Calculated properties

Within r2SCAN, LaIr₂B₂N (space group No. 139) is found to have an electronic density of states near the Fermi level (within about 0.4 eV) of 0.172 states/eV per atom. Within r2SCAN+D3(BJ), a substitutional sulfur impurity at the oxygen site (site 5 of 7) in LaTi₃O₇ (space group No. 11) (1 in 28) (remark: doubtful: the average over energy may be far from the value at the Fermi level itself, and can even change the other way) is found to have an electronic density of states near the Fermi level (within about 0.4 eV) of 0.297 states/eV per atom. HfZr2CrN4 (space group I-4m2) was studied in HSE06, where its electronic density of states near the Fermi level (within about 0.4 eV) equals 0.235 states/eV per atom, its spin polarization around the Fermi energy equals 18.44 % and its maximum atom-resolved spin moment equals 3.079 μB. Neutral nitrogen at an interstitial site in Ta₃MoS₆Se₂ (space group No. 44) (24-atom cell) was studied in HSE06+D3(BJ), where its electronic density of states near the Fermi level (within about 0.4 eV) equals 0.220 states/eV per atom. HfScMn₄Al₈ (space group No. 123) was studied in PBEsol, where its electronic density of states near the Fermi level (within about 0.4 eV) equals 0.694 states/eV per atom, its spin polarization around the Fermi energy equals 7.36 %, its maximum atom-resolved spin moment equals 2.058 μB, its magnetocrystalline anisotropy energy (positive for an easy axis) equals 0.013 meV per atom, its volumetric magnetocrystalline anisotropy Kmc (positive for easy axis, negative for easy plane) equals 0.142 MJ/m³ and its μ_orb of the most magnetic element equals 0.035 μB. Within r2SCAN, neutral antisite cobalt on the molybdenum sublattice in Mo₂CoNi (space group No. 139) (32-atom cell) is found to have an electronic density of states near the Fermi level (within about 0.4 eV) of 0.729 states/eV per atom, a spin polarization around the Fermi energy of 21.26 %, a total magnetization of the cell of 10.91 μB and a maximum atom-resolved spin moment of 1.835 μB. Within MS-PBEl, a neutral platinum monovacancy in IrPt (space group No. 129) (32-atom cell) is found to have an electronic density of states near the Fermi level (within about 0.4 eV) of 1.115 states/eV per atom. Within AM05, Cu7In6 (space group R-3m) is found to have an electronic density of states near the Fermi level (within about 0.4 eV) of 0.298 states/eV per atom.